First-principles data

DyMg4O(BO3)3 [Cm, No. 8]
functional: r2SCAN+rVV10
remark: 4f moments left out
magnetic moment: 0.0 μB per atom

ErAgPb [F-43m]
functional: r2SCAN meta-GGA
remark: 4f moments left out
magnetic moment: 0.0 μB per atom

Ba12V4O19 [C2, No. 5]
functional: r2SCAN meta-GGA
remark: the magnetic order is undecided
magnetic moment: 0.1 μB per atom

TiTe5 [Cmcm]
functional: DFT-LDA
magnetic moment: 0.0 μB per atom

Li5Bi [P-3m1]
functional: r2SCAN meta-GGA
magnetic moment: 0.0 μB per atom

ZrW2O8 [P213, No. 198]
functional: r2SCAN meta-GGA
magnetic moment: 0.0 μB per atom

scheelite-type KTcO4
functional: r2SCAN meta-GGA
magnetic moment: 0.0 μB per atom

Mg2Al2S5 [P-3m1, No. 164]
functional: optB86b-vdW
magnetic moment: 0.0 μB per atom

HfPd [Cmcm, No. 63]
functional: r2SCAN meta-GGA
magnetic moment: 0.0 μB per atom

CaMg6Ga2 [C2/m, No. 12]
functional: r2SCAN meta-GGA
magnetic moment: 0.0 μB per atom

Zr5Si4 [Pnma, No. 62]
functional: r2SCAN meta-GGA
magnetic moment: 0.0 μB per atom

Sr2Ca2NF5 [Immm, No. 71]
functional: r2SCAN+rVV10
magnetic moment: 0.0 μB per atom

Ba4HgSn11O16 [Pm, No. 6]
functional: r2SCANh
magnetic moment: 0.0 μB per atom

NiPt2Zn [P4/mmm, No. 123]
functional: r2SCAN meta-GGA
magnetic moment: 0.3 μB per atom

La2MgNiO6 [R-3]
functional: r2SCAN meta-GGA
magnetic moment: 0.0 μB per atom

NaIn2AsSe2 [I-4m2]
functional: r2SCAN+rVV10
magnetic moment: 0.0 μB per atom

Li6Cu8ZnMo12O48 [P1, No. 1]
functional: r2SCAN meta-GGA
remark: the magnetic order is undecided
magnetic moment: 0.0 μB per atom

Cs3PO4 [Pnma, No. 62]
functional: r2SCAN meta-GGA
magnetic moment: 0.0 μB per atom

Bi3In5S12 [P-1, No. 2]
functional: HSE06 hybrid DFT
magnetic moment: 0.0 μB per atom

MgTlAs [R-3m, No. 166]
functional: optB86b-vdW
magnetic moment: 0.0 μB per atom

Th3AsN3 [R3m, No. 160]
functional: HSE06 hybrid DFT
magnetic moment: 0.0 μB per atom

LiSnCl3 [R-3]
functional: r2SCAN+rVV10
magnetic moment: 0.0 μB per atom

LiAuI4 [P21/c, No. 14]
functional: r2SCAN+D4
magnetic moment: 0.0 μB per atom

MoTe6O6F30 [P-1, No. 2]
functional: r2SCAN+rVV10
magnetic moment: 0.0 μB per atom

Cu2MgSiTe3S [Cm, No. 8]
functional: HSE06 hybrid DFT
magnetic moment: 0.0 μB per atom

La2AgIn8 [P4/mmm, No. 123]
functional: r2SCAN meta-GGA
magnetic moment: 0.0 μB per atom

ZnGaAlSe4 [I-4, No. 82]
functional: r2SCAN meta-GGA
magnetic moment: 0.0 μB per atom

GaV2O4 [I41/amd, No. 141]
functional: r2SCAN+U
magnetic moment: 0.0 μB per atom

Zr4GaN2 [Cmcm, No. 63]
functional: r2SCAN+rVV10
magnetic moment: 0.0 μB per atom

NaAsS2 [R-3, No. 148]
functional: r2SCAN+rVV10
magnetic moment: 0.0 μB per atom

Gd2WO6 [C2/c]
functional: r2SCAN meta-GGA
remark: the magnetic order is undecided
magnetic moment: 0.0 μB per atom

CuPS [Pnma, No. 62]
functional: r2SCANh
magnetic moment: 0.0 μB per atom